{"compound": "tetragonal SrAgPO4", "space_group": "I-4, #82", "method": "r2SCAN+D3(BJ)", "remark": "without LO-TO splitting", "highest zone-center phonon [cm-1]": 1014}
{"compound": "orthorhombic Sr2Cu2In", "space_group": "Immm, #71", "method": "PET-OMat-S (machine-learned potential)", "remark": "without LO-TO splitting", "highest zone-center phonon [cm-1]": 123}
{"compound": "monoclinic Ga2Sb2Te5Se", "space_group": "Cm, #8", "method": "PET-OMat-S+D3(BJ) (machine-learned potential)", "remark": "without LO-TO splitting", "highest zone-center phonon [cm-1]": 242}
{"compound": "orthorhombic Al3NP2", "space_group": "Imm2, #44", "method": "vdW-DF2", "remark": "without LO-TO splitting", "highest zone-center phonon [cm-1]": 613}
{"compound": "trigonal SnGePb6", "space_group": "P3m1, #156", "method": "DFT-LDA", "remark": "without LO-TO splitting", "highest zone-center phonon [cm-1]": 179}
{"compound": "Al5P2As3", "space_group": "I-4m2", "method": "r²SCAN", "remark": "without LO-TO splitting", "highest zone-center phonon [cm-1]": 451}
{"compound": "Li2KI3", "space_group": "P-4m2", "system": "at 4 GPa", "method": "GGA-PBEsol", "remark": "without LO-TO splitting", "highest zone-center phonon [cm-1]": 433}
{"compound": "BCl3", "space_group": "P63/m", "system": "at 2 GPa", "method": "rVV10", "remark": "without LO-TO splitting", "highest zone-center phonon [cm-1]": 893}
{"compound": "YZrInAl", "space_group": "P4mm", "method": "GGA-PBEsol", "remark": "without LO-TO splitting", "highest zone-center phonon [cm-1]": 239}
{"compound": "wurtzite AlP", "space_group": "P63mc", "system": "-1.6% biaxial strain in the (0001) plane", "method": "GGA-PBEsol", "remark": "without LO-TO splitting", "highest zone-center phonon [cm-1]": 447}
{"compound": "vacancy-ordered double perovskite Cs2ZrBr6", "method": "PBEsol+D3(BJ)-ATM", "remark": "without LO-TO splitting", "highest zone-center phonon [cm-1]": 230}
{"compound": "rhombohedral TiZr4", "space_group": "R-3m, #166", "method": "r²SCAN", "remark": "without LO-TO splitting", "highest zone-center phonon [cm-1]": 150}
{"compound": "wurtzite MgTe", "space_group": "P63mc", "system": "at 2 GPa", "method": "GGA-PBEsol", "remark": "without LO-TO splitting", "highest zone-center phonon [cm-1]": 277}
{"compound": "Ir4GeSi", "space_group": "P4/mmm", "system": "on the lattice of Ni4GeSi", "method": "GGA-PBEsol", "remark": "without LO-TO splitting", "highest zone-center phonon [cm-1]": 558}
{"compound": "trigonal TiSnPtS6", "space_group": "P3m1, #156", "system": "on the lattice of TiSnPtSe6", "method": "r2SCAN+D3(BJ)", "remark": "without LO-TO splitting", "highest zone-center phonon [cm-1]": 347}
{"compound": "tetragonal AgCd2InS4", "space_group": "I-42m, #121", "system": "at 1.5 GPa", "method": "GGA-PBEsol", "remark": "without LO-TO splitting", "highest zone-center phonon [cm-1]": 316}